Simulation summary

| Formula | System | Method | Remark | Lattice constant a [Å] | Unit-cell parameter c [Å] |
|---|---|---|---|---|---|
| Ca/Zr co-substituted AlN in the layered hexagonal phase, kept flat, with cation-site fractions of 8.33% and 8.33%, respectively | wz (0001) in-plane lattice, ε∥ = +1%, 1 SQS, Al40Ca4Zr4N48 | DFT-PBEsol | not checked against measurements | 3.246 | 4.487 |